First-principles data

OsTe2 [Pnnm], temperature: 300, grain: 50
functional: Boltzmann equation in PET-MAD, on a structure that the potential relaxed and DFT didn't
isotropic average of the lattice thermal conductivity κ_l at 300 K from MLP-based BTE calculations: 24.56 W/(m·K)
lattice thermal conductivity (LTC) along the highest-LTC direction, MLFF-based BTE, 300 K: 28.88 W/(m·K)
lattice thermal conductivity along the least conductive direction at 300 K (BTE, machine-learned potential): 21.82 W/(m·K)
ratio of maximum to minimum directional lattice thermal conductivity at 300 K from the Boltzmann transport equation with a machine learning interatomic potential: 1.32
directionally averaged lattice thermal conductivity κ_L of the isotopically pure crystal at 300 K from the phonon BTE with an ML potential: 26.81 W/(m·K)
mean ratio of phonon linewidth to phonon frequency at 300 K from the Boltzmann equation with MLIP force constants: 0.2 %

LuCo3O6 [Cmcm], temperature: 300
functional: Boltzmann equation in PET-MAD, on a structure that the potential relaxed and DFT didn't
isotropic average of the lattice thermal conductivity κ_l at 300 K from MLP-based BTE calculations: 31.27 W/(m·K)
lattice thermal conductivity (LTC) along the highest-LTC direction, MLFF-based BTE, 300 K: 43.55 W/(m·K)
lattice thermal conductivity along the least conductive direction at 300 K (BTE, machine-learned potential): 12.83 W/(m·K)
ratio of maximum to minimum directional lattice thermal conductivity at 300 K from the Boltzmann transport equation with a machine learning interatomic potential: 3.39
directionally averaged lattice thermal conductivity κ_L of the isotopically pure crystal at 300 K from the phonon BTE with an ML potential: 31.30 W/(m·K)
mean ratio of phonon linewidth to phonon frequency at 300 K from the Boltzmann equation with MLIP force constants: 0.6 %

LiTcN2 [P63/mmc], temperature: 300
functional: Boltzmann equation in PET-MAD, on a structure that the potential relaxed and DFT didn't
isotropic average of the lattice thermal conductivity κ_l at 300 K from MLP-based BTE calculations: 21.85 W/(m·K)
lattice thermal conductivity (LTC) along the highest-LTC direction, MLFF-based BTE, 300 K: 28.75 W/(m·K)
lattice thermal conductivity along the least conductive direction at 300 K (BTE, machine-learned potential): 8.05 W/(m·K)
ratio of maximum to minimum directional lattice thermal conductivity at 300 K from the Boltzmann transport equation with a machine learning interatomic potential: 3.57
directionally averaged lattice thermal conductivity κ_L of the isotopically pure crystal at 300 K from the phonon BTE with an ML potential: 21.99 W/(m·K)
mean ratio of phonon linewidth to phonon frequency at 300 K from the Boltzmann equation with MLIP force constants: 1.7 %

BaB2Se2S2 [F222], temperature: 300
functional: Boltzmann equation in PET-MAD, on a structure that the potential relaxed and DFT didn't
isotropic average of the lattice thermal conductivity κ_l at 300 K from MLP-based BTE calculations: 3.68 W/(m·K)
lattice thermal conductivity (LTC) along the highest-LTC direction, MLFF-based BTE, 300 K: 7.71 W/(m·K)
lattice thermal conductivity along the least conductive direction at 300 K (BTE, machine-learned potential): 1.59 W/(m·K)
ratio of maximum to minimum directional lattice thermal conductivity at 300 K from the Boltzmann transport equation with a machine learning interatomic potential: 4.83
directionally averaged lattice thermal conductivity κ_L of the isotopically pure crystal at 300 K from the phonon BTE with an ML potential: 3.86 W/(m·K)
mean ratio of phonon linewidth to phonon frequency at 300 K from the Boltzmann equation with MLIP force constants: 1.8 %

GaRhO3 [P63/mmc], temperature: 300, grain: 20
functional: Boltzmann equation in PET-MAD, on a structure that the potential relaxed and DFT didn't
isotropic average of the lattice thermal conductivity κ_l at 300 K from MLP-based BTE calculations: 58.85 W/(m·K)
lattice thermal conductivity (LTC) along the highest-LTC direction, MLFF-based BTE, 300 K: 75.50 W/(m·K)
lattice thermal conductivity along the least conductive direction at 300 K (BTE, machine-learned potential): 25.55 W/(m·K)
ratio of maximum to minimum directional lattice thermal conductivity at 300 K from the Boltzmann transport equation with a machine learning interatomic potential: 2.95
directionally averaged lattice thermal conductivity κ_L of the isotopically pure crystal at 300 K from the phonon BTE with an ML potential: 60.08 W/(m·K)
mean ratio of phonon linewidth to phonon frequency at 300 K from the Boltzmann equation with MLIP force constants: 0.6 %

Ca3HgO4 [P-3m1], temperature: 300
functional: Boltzmann equation in PET-MAD, on a structure that the potential relaxed and DFT didn't
isotropic average of the lattice thermal conductivity κ_l at 300 K from MLP-based BTE calculations: 8.52 W/(m·K)
lattice thermal conductivity (LTC) along the highest-LTC direction, MLFF-based BTE, 300 K: 9.21 W/(m·K)
lattice thermal conductivity along the least conductive direction at 300 K (BTE, machine-learned potential): 7.13 W/(m·K)
ratio of maximum to minimum directional lattice thermal conductivity at 300 K from the Boltzmann transport equation with a machine learning interatomic potential: 1.29
directionally averaged lattice thermal conductivity κ_L of the isotopically pure crystal at 300 K from the phonon BTE with an ML potential: 8.66 W/(m·K)
mean ratio of phonon linewidth to phonon frequency at 300 K from the Boltzmann equation with MLIP force constants: 2.1 %

Ra3SnS [Pnma], temperature: 300
functional: Boltzmann equation in PET-MAD, on a structure that the potential relaxed and DFT didn't
isotropic average of the lattice thermal conductivity κ_l at 300 K from MLP-based BTE calculations: 0.45 W/(m·K)
lattice thermal conductivity (LTC) along the highest-LTC direction, MLFF-based BTE, 300 K: 0.58 W/(m·K)
lattice thermal conductivity along the least conductive direction at 300 K (BTE, machine-learned potential): 0.37 W/(m·K)
ratio of maximum to minimum directional lattice thermal conductivity at 300 K from the Boltzmann transport equation with a machine learning interatomic potential: 1.58
directionally averaged lattice thermal conductivity κ_L of the isotopically pure crystal at 300 K from the phonon BTE with an ML potential: 0.45 W/(m·K)
mean ratio of phonon linewidth to phonon frequency at 300 K from the Boltzmann equation with MLIP force constants: 6.3 %

K2Na4S3 [I4/mmm], temperature: 300
functional: Boltzmann equation in PET-MAD (on a structure that the potential relaxed and DFT didn't)
isotropic average of the lattice thermal conductivity κ_l at 300 K from MLP-based BTE calculations: 2.40 W/(m·K)
lattice thermal conductivity (LTC) along the highest-LTC direction, MLFF-based BTE, 300 K: 2.70 W/(m·K)
lattice thermal conductivity along the least conductive direction at 300 K (BTE, machine-learned potential): 1.70 W/(m·K)
ratio of maximum to minimum directional lattice thermal conductivity at 300 K from the Boltzmann transport equation with a machine learning interatomic potential: 1.57
directionally averaged lattice thermal conductivity κ_L of the isotopically pure crystal at 300 K from the phonon BTE with an ML potential: 2.40 W/(m·K)
mean ratio of phonon linewidth to phonon frequency at 300 K from the Boltzmann equation with MLIP force constants: 3.0 %

CsSrBi [P4/nmm], temperature: 300
functional: Boltzmann equation in PET-MAD, on a structure that the potential relaxed and DFT didn't
isotropic average of the lattice thermal conductivity κ_l at 300 K from MLP-based BTE calculations: 1.07 W/(m·K)
lattice thermal conductivity (LTC) along the highest-LTC direction, MLFF-based BTE, 300 K: 1.27 W/(m·K)
lattice thermal conductivity along the least conductive direction at 300 K (BTE, machine-learned potential): 0.68 W/(m·K)
ratio of maximum to minimum directional lattice thermal conductivity at 300 K from the Boltzmann transport equation with a machine learning interatomic potential: 1.87
directionally averaged lattice thermal conductivity κ_L of the isotopically pure crystal at 300 K from the phonon BTE with an ML potential: 1.08 W/(m·K)
mean ratio of phonon linewidth to phonon frequency at 300 K from the Boltzmann equation with MLIP force constants: 2.0 %

MgScBO4 [P21/m], temperature: 300
functional: Boltzmann equation in PET-MAD, on a structure that the potential relaxed and DFT didn't
isotropic average of the lattice thermal conductivity κ_l at 300 K from MLP-based BTE calculations: 5.62 W/(m·K)
lattice thermal conductivity (LTC) along the highest-LTC direction, MLFF-based BTE, 300 K: 6.65 W/(m·K)
lattice thermal conductivity along the least conductive direction at 300 K (BTE, machine-learned potential): 3.59 W/(m·K)
ratio of maximum to minimum directional lattice thermal conductivity at 300 K from the Boltzmann transport equation with a machine learning interatomic potential: 1.85
directionally averaged lattice thermal conductivity κ_L of the isotopically pure crystal at 300 K from the phonon BTE with an ML potential: 5.71 W/(m·K)
mean ratio of phonon linewidth to phonon frequency at 300 K from the Boltzmann equation with MLIP force constants: 2.6 %

Na2TiN2 [C2/c], temperature: 300
functional: Boltzmann equation in PET-MAD (on a structure that the potential relaxed and DFT didn't)
isotropic average of the lattice thermal conductivity κ_l at 300 K from MLP-based BTE calculations: 6.40 W/(m·K)
lattice thermal conductivity (LTC) along the highest-LTC direction, MLFF-based BTE, 300 K: 11.90 W/(m·K)
lattice thermal conductivity along the least conductive direction at 300 K (BTE, machine-learned potential): 3.60 W/(m·K)
ratio of maximum to minimum directional lattice thermal conductivity at 300 K from the Boltzmann transport equation with a machine learning interatomic potential: 3.28
directionally averaged lattice thermal conductivity κ_L of the isotopically pure crystal at 300 K from the phonon BTE with an ML potential: 6.60 W/(m·K)
mean ratio of phonon linewidth to phonon frequency at 300 K from the Boltzmann equation with MLIP force constants: 2.6 %

ScSnAsS2 [Pmn21], temperature: 300
functional: Boltzmann equation in PET-OMAD (on a structure that the potential relaxed and DFT didn't)
isotropic average of the lattice thermal conductivity κ_l at 300 K from MLP-based BTE calculations: 3.80 W/(m·K)
lattice thermal conductivity (LTC) along the highest-LTC direction, MLFF-based BTE, 300 K: 6.30 W/(m·K)
lattice thermal conductivity along the least conductive direction at 300 K (BTE, machine-learned potential): 1.60 W/(m·K)
ratio of maximum to minimum directional lattice thermal conductivity at 300 K from the Boltzmann transport equation with a machine learning interatomic potential: 3.96
directionally averaged lattice thermal conductivity κ_L of the isotopically pure crystal at 300 K from the phonon BTE with an ML potential: 3.90 W/(m·K)
mean ratio of phonon linewidth to phonon frequency at 300 K from the Boltzmann equation with MLIP force constants: 1.5 %

ytterbium(II) bromide [Pbcn], temperature: 300
functional: Boltzmann equation in PET-OMat, on a structure that the potential relaxed and DFT didn't
isotropic average of the lattice thermal conductivity κ_l at 300 K from MLP-based BTE calculations: 0.35 W/(m·K)
lattice thermal conductivity (LTC) along the highest-LTC direction, MLFF-based BTE, 300 K: 0.43 W/(m·K)
lattice thermal conductivity along the least conductive direction at 300 K (BTE, machine-learned potential): 0.26 W/(m·K)
ratio of maximum to minimum directional lattice thermal conductivity at 300 K from the Boltzmann transport equation with a machine learning interatomic potential: 1.70
directionally averaged lattice thermal conductivity κ_L of the isotopically pure crystal at 300 K from the phonon BTE with an ML potential: 0.36 W/(m·K)
mean ratio of phonon linewidth to phonon frequency at 300 K from the Boltzmann equation with MLIP force constants: 7.2 %

Cs2OsO4F2 [Cm], temperature: 300
functional: Boltzmann equation in PET-MAD, on a structure that the potential relaxed and DFT didn't
isotropic average of the lattice thermal conductivity κ_l at 300 K from MLP-based BTE calculations: 0.76 W/(m·K)
lattice thermal conductivity (LTC) along the highest-LTC direction, MLFF-based BTE, 300 K: 0.92 W/(m·K)
lattice thermal conductivity along the least conductive direction at 300 K (BTE, machine-learned potential): 0.63 W/(m·K)
ratio of maximum to minimum directional lattice thermal conductivity at 300 K from the Boltzmann transport equation with a machine learning interatomic potential: 1.45
directionally averaged lattice thermal conductivity κ_L of the isotopically pure crystal at 300 K from the phonon BTE with an ML potential: 0.76 W/(m·K)
mean ratio of phonon linewidth to phonon frequency at 300 K from the Boltzmann equation with MLIP force constants: 5.8 %

LuScAl2O6 [P21/m], temperature: 300
functional: Boltzmann equation in PET-MAD, on a structure that the potential relaxed and DFT didn't
isotropic average of the lattice thermal conductivity κ_l at 300 K from MLP-based BTE calculations: 7.75 W/(m·K)
lattice thermal conductivity (LTC) along the highest-LTC direction, MLFF-based BTE, 300 K: 8.30 W/(m·K)
lattice thermal conductivity along the least conductive direction at 300 K (BTE, machine-learned potential): 6.67 W/(m·K)
ratio of maximum to minimum directional lattice thermal conductivity at 300 K from the Boltzmann transport equation with a machine learning interatomic potential: 1.24
directionally averaged lattice thermal conductivity κ_L of the isotopically pure crystal at 300 K from the phonon BTE with an ML potential: 7.76 W/(m·K)
mean ratio of phonon linewidth to phonon frequency at 300 K from the Boltzmann equation with MLIP force constants: 1.4 %

uranyl selenite [P21/m], temperature: 300
functional: Boltzmann equation in PET-OMat, on a structure that the potential relaxed and DFT didn't
isotropic average of the lattice thermal conductivity κ_l at 300 K from MLP-based BTE calculations: 1.52 W/(m·K)
lattice thermal conductivity (LTC) along the highest-LTC direction, MLFF-based BTE, 300 K: 2.67 W/(m·K)
directionally averaged lattice thermal conductivity κ_L of the isotopically pure crystal at 300 K from the phonon BTE with an ML potential: 1.53 W/(m·K)
mean ratio of phonon linewidth to phonon frequency at 300 K from the Boltzmann equation with MLIP force constants: 6.1 %
relative coherence contribution to the lattice thermal conductivity at 300 K (BTE, machine-learned potential): 16 %
four-phonon scattering fraction for heat-carrying phonons at 300 K (BTE, MLIP): 20 %

ZrSn2O6 [Pnnm], temperature: 300, grain: 20
functional: Boltzmann equation in PET-MAD, on a structure that the potential relaxed and DFT didn't
isotropic average of the lattice thermal conductivity κ_l at 300 K from MLP-based BTE calculations: 26.18 W/(m·K)
lattice thermal conductivity (LTC) along the highest-LTC direction, MLFF-based BTE, 300 K: 32.41 W/(m·K)
lattice thermal conductivity along the least conductive direction at 300 K (BTE, machine-learned potential): 20.93 W/(m·K)
ratio of maximum to minimum directional lattice thermal conductivity at 300 K from the Boltzmann transport equation with a machine learning interatomic potential: 1.55
directionally averaged lattice thermal conductivity κ_L of the isotopically pure crystal at 300 K from the phonon BTE with an ML potential: 27.05 W/(m·K)
mean ratio of phonon linewidth to phonon frequency at 300 K from the Boltzmann equation with MLIP force constants: 1.1 %

TiPtSi [F-43m], temperature: 300
functional: Boltzmann equation in PET-MAD (on a structure that the potential relaxed and DFT didn't)
isotropic average of the lattice thermal conductivity κ_l at 300 K from MLP-based BTE calculations: 38.70 W/(m·K)
lattice thermal conductivity (LTC) along the highest-LTC direction, MLFF-based BTE, 300 K: 38.70 W/(m·K)
lattice thermal conductivity along the least conductive direction at 300 K (BTE, machine-learned potential): 38.7 W/(m·K)
ratio of maximum to minimum directional lattice thermal conductivity at 300 K from the Boltzmann transport equation with a machine learning interatomic potential: 1.00
directionally averaged lattice thermal conductivity κ_L of the isotopically pure crystal at 300 K from the phonon BTE with an ML potential: 40.10 W/(m·K)
mean ratio of phonon linewidth to phonon frequency at 300 K from the Boltzmann equation with MLIP force constants: 0.4 %

MgTi2O3 [R-3m], temperature: 300
functional: Boltzmann equation in PET-MAD (on a structure that the potential relaxed and DFT didn't)
isotropic average of the lattice thermal conductivity κ_l at 300 K from MLP-based BTE calculations: 27.30 W/(m·K)
lattice thermal conductivity (LTC) along the highest-LTC direction, MLFF-based BTE, 300 K: 32.60 W/(m·K)
lattice thermal conductivity along the least conductive direction at 300 K (BTE, machine-learned potential): 16.8 W/(m·K)
ratio of maximum to minimum directional lattice thermal conductivity at 300 K from the Boltzmann transport equation with a machine learning interatomic potential: 1.93
directionally averaged lattice thermal conductivity κ_L of the isotopically pure crystal at 300 K from the phonon BTE with an ML potential: 30.10 W/(m·K)
mean ratio of phonon linewidth to phonon frequency at 300 K from the Boltzmann equation with MLIP force constants: 0.5 %

PtSiS [Pca21], temperature: 300
functional: Boltzmann equation in PET-MAD, on a structure that the potential relaxed and DFT didn't
isotropic average of the lattice thermal conductivity κ_l at 300 K from MLP-based BTE calculations: 36.06 W/(m·K)
lattice thermal conductivity (LTC) along the highest-LTC direction, MLFF-based BTE, 300 K: 40.92 W/(m·K)
lattice thermal conductivity along the least conductive direction at 300 K (BTE, machine-learned potential): 26.94 W/(m·K)
ratio of maximum to minimum directional lattice thermal conductivity at 300 K from the Boltzmann transport equation with a machine learning interatomic potential: 1.52
directionally averaged lattice thermal conductivity κ_L of the isotopically pure crystal at 300 K from the phonon BTE with an ML potential: 37.09 W/(m·K)
mean ratio of phonon linewidth to phonon frequency at 300 K from the Boltzmann equation with MLIP force constants: 0.3 %

aluminum phosphate [P3121], temperature: 300
functional: Boltzmann equation in PET-MAD, on a structure that the potential relaxed and DFT didn't
isotropic average of the lattice thermal conductivity κ_l at 300 K from MLP-based BTE calculations: 3.24 W/(m·K)
lattice thermal conductivity (LTC) along the highest-LTC direction, MLFF-based BTE, 300 K: 4.27 W/(m·K)
lattice thermal conductivity along the least conductive direction at 300 K (BTE, machine-learned potential): 2.73 W/(m·K)
ratio of maximum to minimum directional lattice thermal conductivity at 300 K from the Boltzmann transport equation with a machine learning interatomic potential: 1.57
directionally averaged lattice thermal conductivity κ_L of the isotopically pure crystal at 300 K from the phonon BTE with an ML potential: 3.24 W/(m·K)
mean ratio of phonon linewidth to phonon frequency at 300 K from the Boltzmann equation with MLIP force constants: 3.9 %

elpasolite Cs2NaScF6, temperature: 300
functional: Boltzmann equation in PET-MAD (on a structure that the potential relaxed and DFT didn't)
isotropic average of the lattice thermal conductivity κ_l at 300 K from MLP-based BTE calculations: 2.20 W/(m·K)
lattice thermal conductivity (LTC) along the highest-LTC direction, MLFF-based BTE, 300 K: 2.20 W/(m·K)
lattice thermal conductivity along the least conductive direction at 300 K (BTE, machine-learned potential): 2.20 W/(m·K)
ratio of maximum to minimum directional lattice thermal conductivity at 300 K from the Boltzmann transport equation with a machine learning interatomic potential: 1.00
directionally averaged lattice thermal conductivity κ_L of the isotopically pure crystal at 300 K from the phonon BTE with an ML potential: 2.20 W/(m·K)
mean ratio of phonon linewidth to phonon frequency at 300 K from the Boltzmann equation with MLIP force constants: 4.8 %

Na2MgGeO4 [Pmn21], temperature: 300
functional: Boltzmann equation in PET-MAD, on a structure that the potential relaxed and DFT didn't
isotropic average of the lattice thermal conductivity κ_l at 300 K from MLP-based BTE calculations: 10.21 W/(m·K)
lattice thermal conductivity (LTC) along the highest-LTC direction, MLFF-based BTE, 300 K: 14.47 W/(m·K)
lattice thermal conductivity along the least conductive direction at 300 K (BTE, machine-learned potential): 5.72 W/(m·K)
ratio of maximum to minimum directional lattice thermal conductivity at 300 K from the Boltzmann transport equation with a machine learning interatomic potential: 2.53
directionally averaged lattice thermal conductivity κ_L of the isotopically pure crystal at 300 K from the phonon BTE with an ML potential: 10.31 W/(m·K)
mean ratio of phonon linewidth to phonon frequency at 300 K from the Boltzmann equation with MLIP force constants: 1.5 %

CsRbSe [Pnma], temperature: 300
functional: Boltzmann equation in PET-MAD, on a structure that the potential relaxed and DFT didn't
isotropic average of the lattice thermal conductivity κ_l at 300 K from MLP-based BTE calculations: 0.64 W/(m·K)
lattice thermal conductivity (LTC) along the highest-LTC direction, MLFF-based BTE, 300 K: 0.72 W/(m·K)
lattice thermal conductivity along the least conductive direction at 300 K (BTE, machine-learned potential): 0.55 W/(m·K)
ratio of maximum to minimum directional lattice thermal conductivity at 300 K from the Boltzmann transport equation with a machine learning interatomic potential: 1.31
directionally averaged lattice thermal conductivity κ_L of the isotopically pure crystal at 300 K from the phonon BTE with an ML potential: 0.64 W/(m·K)
mean ratio of phonon linewidth to phonon frequency at 300 K from the Boltzmann equation with MLIP force constants: 4.8 %